First-principles data

transition-state theory on r2SCAN+rVV10 predicts that the complex of one N₂ molecule with a free-standing hexagonal BN monolayer whose pore (one missing six-atom ring) is lined by 6 H atoms, one per rim atom (remark: not checked against measurements; rough, by a factor of ten or more; no tunnelling) has a log10(k/s⁻¹) for crossing the permeation barrier, per pore, from the gas at 1 bar and 25 °C of -20.2, a log₁₀ of the preexponential factor A in s⁻¹ for crossing the membrane, per opening, from gas at 25 °C and 1 bar of 4.6, a log10(k/s⁻¹) for crossing the permeation barrier, per pore, from the gas at 1 bar and 400 °C of -5.8 and a log₁₀ of the preexponential factor A in s⁻¹ for crossing the membrane, per opening, from gas at 400 °C and 1 bar of 5.2.